{"compound": "Hf5Si3B", "space_group": "P63/mcm", "method": "GGA-PBEsol", "shear modulus [GPa]": 110, "Young's modulus [GPa]": 269}
{"compound": "CsYP2Se6", "space_group": "P312, No. 149", "method": "an independent-particle absorption spectrum (r²SCAN+rVV10, shifted to HSE06's gap)", "remark": "by direct transitions alone, 0.28 eV above the indirect gap", "photon energy at which absorption reaches 1 per μm [eV]": 3.42}
{"compound": "Hf2ZrO3N2", "space_group": "Cmcm", "method": "r²SCAN", "bulk modulus [GPa]": 190}
{"compound": "TaGaAl2", "space_group": "I4/mmm, No. 139", "method": "GGA-PBEsol", "calculated band gap [eV]": 0.00}
{"compound": "Hf2Zr3Ir3", "space_group": "P63/mcm", "method": "GGA-PBEsol", "density [g/cm³]": 13.39, "states at Fermi level [per eV per atom]": 0.94}
{"compound": "MgBe2Se3", "space_group": "Cc", "method": "r²SCAN+rVV10", "shear modulus [GPa]": 35, "Young's modulus [GPa]": 91}
{"compound": "Zn3TiGe2N6", "space_group": "Pna21, No. 33", "system": "(1 0 0) slab", "method": "r²SCAN", "surface energy [J/m²]": 1.67}
{"compound": "CuAuWTe4", "space_group": "Ama2", "method": "HSE06", "calculated band gap [eV]": 0.99}
{"compound": "Na9RhSi6O18", "space_group": "R3, No. 146", "method": "HSE06", "calculated least direct gap [eV]": 2.50, "calculated band gap with spin-orbit coupling [eV]": 2.51}
{"compound": "Ba2Ca2Zn3As3F5", "space_group": "P4/nmm, No. 129", "method": "HSE06", "calculated band gap [eV]": 0.70}
{"compound": "VSi2", "space_group": "F222", "system": "(313) surface", "method": "r²SCAN", "surface energy [J/m²]": 2.04}
{"compound": "LiAu2Tl", "space_group": "Pmma", "method": "r²SCAN", "volume [Å³ per atom]": 21.9}